* decomposition of Al(CH3)2Cl* to Al(CH3)Cl* + CH3* on CH3-covered Al/Ir-terminated IrAl(110) at 7.8 CH3/nm², surface cell area 1.02 nm²: rev-vdW-DF2 (remark: the barrier may be too high, as the path starts above the reactants' lowest state; a structure isn't fully relaxed) Al–C distance in the transition state, breaking bond 2.98 Å, transition-state imaginary-mode wavenumber with immobile slab atoms, sign dropped 130 cm⁻¹, net atomic Bader charges summed over the adsorbate in the transition state 0.53 e, zero-point energy correction to the forward activation energy -0.02 eV
* the reaction Al(CH3)2Cl* → Al(CH3)Cl* + CH3* on Al-terminated θ-CuAl2(001) precovered with 3.8 (Cp) per nm², 1.83 nm² cell: rev-vdW-DF2 (remark: the barrier may be far too high, as the path may not begin at the reactant's lowest pose; the layer rearranges into a higher form than its reference, and a lower one may exist; the search may have missed a lower arrangement of the layer) Al–C distance in the transition state, breaking bond 2.54 Å, transition-state imaginary-mode wavenumber with immobile slab atoms, sign dropped 79 cm⁻¹, net atomic Bader charges summed over the adsorbate in the transition state -1.15 e, zero-point energy correction to the forward activation energy 0.01 eV